Simulation summary

1. Al6ScMg in P4/mmm, #123, (001)-plane biaxial strain: -0.5%: r²SCAN theoretical Eg 0.00 eV